First-principles data

formula & system & functional & remark & core-level In 3d5/2 binding energy (from the vacuum level of the adsorbate-free surface, calibrated to one measured line) [eV] \\
\hline
clean amorphous InGaZnO₄ & surface In atom (bonded to 4 O, and to Cl of the adsorbate; 1.2 Å below the adsorbate-free surface's top heavy atom) beside intact adsorbed HfCl4, coverage 0.86 per nm² & r2SCAN ΔSCF on r2SCAN+rVV10 geometries & its lab check passed, but had no case like this; one small patch, and a learned potential made the glass; its calibration, in a metal, may not carry over & 450.68 \\